HSE06 with spin–orbit coupling run on CaAgBi in P63/mmc, holes finished: highest power factor over relaxation time (300 K) = 0.92 ×10¹⁰ W/(m K² s), highest power factor over relaxation time (600 K) = 4.0 ×10¹⁰ W/(m K² s), highest power factor over relaxation time (900 K) = 8.7 ×10¹⁰ W/(m K² s)
r2SCAN with spin–orbit coupling run on WO2(SeO3) in Cc, holes finished: highest power factor over relaxation time (300 K) = 13 ×10¹⁰ W/(m K² s), highest power factor over relaxation time (600 K) = 20 ×10¹⁰ W/(m K² s), highest power factor over relaxation time (900 K) = 23 ×10¹⁰ W/(m K² s)
r2SCAN with spin–orbit coupling run on rhombohedral CsMgH3 in R-3m, conduction-band electrons finished: highest power factor over relaxation time (300 K) = 2.6 ×10¹⁰ W/(m K² s), highest power factor over relaxation time (600 K) = 7.2 ×10¹⁰ W/(m K² s), highest power factor over relaxation time (900 K) = 13 ×10¹⁰ W/(m K² s)
r2SCAN with spin–orbit coupling run on orthorhombic MgAlBO4 in Pnma, conduction-band electrons finished: highest power factor over relaxation time (300 K) = 2.8 ×10¹⁰ W/(m K² s), highest power factor over relaxation time (600 K) = 7.9 ×10¹⁰ W/(m K² s), highest power factor over relaxation time (900 K) = 14 ×10¹⁰ W/(m K² s)
r2SCAN with spin–orbit coupling run on monoclinic Li4Sr3Ge2N6 in C2/m, conduction-band electrons finished: highest power factor over relaxation time (300 K) = 9.8 ×10¹⁰ W/(m K² s), highest power factor over relaxation time (600 K) = 28 ×10¹⁰ W/(m K² s), highest power factor over relaxation time (900 K) = 44 ×10¹⁰ W/(m K² s)
HSE06 with spin–orbit coupling run on tetragonal Na2MgB4N4H20 in I41/a, conduction-band electrons finished: highest power factor over relaxation time (300 K) = 4.6 ×10¹⁰ W/(m K² s), highest power factor over relaxation time (600 K) = 11 ×10¹⁰ W/(m K² s), highest power factor over relaxation time (900 K) = 15 ×10¹⁰ W/(m K² s)
HSE06 with spin–orbit coupling run on cubic ordered Mg0.75Zn0.25S in P-43m, conduction-band electrons finished: highest power factor over relaxation time (300 K) = 2.1 ×10¹⁰ W/(m K² s), highest power factor over relaxation time (600 K) = 5.6 ×10¹⁰ W/(m K² s), highest power factor over relaxation time (900 K) = 13 ×10¹⁰ W/(m K² s)
r2SCAN with spin–orbit coupling run on AsPO5 in C2/c, electrons finished: highest power factor over relaxation time (300 K) = 3.6 ×10¹⁰ W/(m K² s), highest power factor over relaxation time (600 K) = 9.8 ×10¹⁰ W/(m K² s), highest power factor over relaxation time (900 K) = 18 ×10¹⁰ W/(m K² s)
r2SCAN with spin–orbit coupling run on orthorhombic indium oxide bromide (InOBr) in Pmmn, conduction-band electrons finished: highest power factor over relaxation time (300 K) = 2.2 ×10¹⁰ W/(m K² s), highest power factor over relaxation time (600 K) = 6.0 ×10¹⁰ W/(m K² s), highest power factor over relaxation time (900 K) = 11 ×10¹⁰ W/(m K² s)
r2SCAN with spin–orbit coupling run on rhombohedral ordered Mg0.2Cd0.8S in R3m, conduction-band electrons finished: highest power factor over relaxation time (300 K) = 1.7 ×10¹⁰ W/(m K² s), highest power factor over relaxation time (600 K) = 4.6 ×10¹⁰ W/(m K² s), highest power factor over relaxation time (900 K) = 7.7 ×10¹⁰ W/(m K² s)
r2SCAN with spin–orbit coupling run on Al2SbP in P-4m2, electrons (remark: The undoped crystal's own electrons and holes change the coefficient by 10 μV/K or more up to 10¹⁸ per cm³ at 900 K, and the second set's often at heavier doping and lower temperature too. Those values hang on the gap, and on giving electrons and holes the same relaxation time. r2SCAN usually makes a gap too narrow. HSE06 gives these bands a gap of 1.05 eV) finished: highest power factor over relaxation time (300 K) = 4.2 ×10¹⁰ W/(m K² s), highest power factor over relaxation time (600 K) = 12 ×10¹⁰ W/(m K² s), highest power factor over relaxation time (900 K) = 27 ×10¹⁰ W/(m K² s)
r2SCAN with spin–orbit coupling run on orthorhombic ZrGeTe4 in Cmc21, conduction-band electrons (remark: The undoped crystal's own electrons and holes change the coefficient by 10 μV/K or more up to 10¹⁹ per cm³ at 600 K and up to 10¹⁹ at 900 K, and the second set's often at heavier doping and lower temperature too. Those values hang on the gap, and on giving electrons and holes the same relaxation time. r2SCAN usually makes a gap too narrow. HSE06 gives these bands a gap of 0.62 eV) finished: highest power factor over relaxation time (300 K) = 7.1 ×10¹⁰ W/(m K² s), highest power factor over relaxation time (600 K) = 18 ×10¹⁰ W/(m K² s), highest power factor over relaxation time (900 K) = 26 ×10¹⁰ W/(m K² s)